First-principles data

PBEsol run on tetragonal CsCaH2F in P4/mmm finished: mh* (harmonic average over directions) = 0.669 m0, Hill-averaged shear modulus GH = 23.62 GPa, modulus of elasticity (Hill average) = 57.04 GPa, elastic modulus C11 = 56.13 GPa, elastic modulus C12 = 10.21 GPa
SG4 run on triclinic NaAgHgSiSeTe3 in P1 (remark: doubtful) finished: mh* (harmonic average over directions) = 0.738 m0
GLLB-SC run on MgHgS2 in R-3m finished: mh* (harmonic average over directions) = 1.156 m0
r2SCAN+D3(BJ) run on tetragonal Ag2LiAsSe4 in I-4 finished: mh* (harmonic average over directions) = 0.380 m0
LDA run on orthorhombic Ga3B2P5 in Imm2 (remark: doubtful: the gap is so narrow that the bands may be inverted) finished: mh* (harmonic average over directions) = 0.351 m0
PBEsol run on trigonal ScInGaN3 (scandium indium gallium nitride) in P3m1 finished: mh* (harmonic average over directions) = 0.649 m0, Hill-averaged shear modulus GH = 104.8 GPa, modulus of elasticity (Hill average) = 268.4 GPa, elastic modulus C11 = 374.3 GPa, elastic modulus C12 = 140.5 GPa
r2SCAN+D3(BJ) run on Rb2NaRhI4Br2 in C2/m (remark: doubtful) finished: mh* (harmonic average over directions) = 1.075 m0
r2SCAN run on cubic BaLu2Se4 (barium lutetium selenide) in Fd-3m finished: mh* (harmonic average over directions) = 0.831 m0
MVS run on rhombohedral ordered AlAs0.5Sb0.5 in R3m finished: mh* (harmonic average over directions) = 0.273 m0
r2SCAN run on LiAgPb2Cl6 in R3 (remark: doubtful) finished: mh* (harmonic average over directions) = 6.550 m0
PBEsol run on Cd2Mg2SeTe3 in R3m finished: mh* (harmonic average over directions) = 0.281 m0, Hill-averaged shear modulus GH = 12.85 GPa, modulus of elasticity (Hill average) = 34.87 GPa, elastic modulus C11 = 61.63 GPa, elastic modulus C12 = 31.48 GPa
HSE06 run on monoclinic Ba2SiF8 in C2/m (remark: doubtful) finished: mh* (harmonic average over directions) = 2.580 m0
PBEsol run on tetragonal Cs2ScCl5 (cesium scandium chloride) in P4/mmm (remark: doubtful) finished: mh* (harmonic average over directions) = 1.680 m0
HSE06 run on cubic Ba2MgSeO6 in Fm-3m (remark: doubtful) finished: mh* (harmonic average over directions) = 1.429 m0
PBEsol+D3 run on trigonal BeZn2S3 (beryllium zinc sulfide) in P3m1 finished: mh* (harmonic average over directions) = 0.424 m0
r2SCAN run on tetragonal AgCaSbO4 in I-4 finished: mh* (harmonic average over directions) = 5.532 m0
LDA run on tetragonal ordered Cd0.8Zn0.2S in I-4m2 finished: mh* (harmonic average over directions) = 0.279 m0
rVV10 run on monoclinic SrGe2BrCl5 in Cm finished: mh* (harmonic average over directions) = 1.418 m0, maximum zone-centre phonon frequency ω_max of the modelled cell = 224.7 cm-1
r2SCAN run on Sn2HfSiO8 in C2/m finished: mh* (harmonic average over directions) = 1.719 m0
LDA run on triclinic CdAl2Se3Te in P1 (remark: doubtful) finished: mh* (harmonic average over directions) = 1.153 m0
r2SCAN+D3(BJ) run on ScAs3Se6 in R3m finished: mh* (harmonic average over directions) = 0.561 m0
LDA run on rhombohedral AgIrS2 (silver iridium sulfide) in R-3m finished: mh* (harmonic average over directions) = 0.642 m0
r2SCAN+D3(BJ) run on monoclinic ordered Ba0.2Sr0.4Ca0.4O in C2/m (remark: doubtful) finished: mh* (harmonic average over directions) = 0.950 m0
PBEsol+D3 run on monoclinic CaAuO2 (calcium gold oxide) in C2/m finished: mh* (harmonic average over directions) = 0.546 m0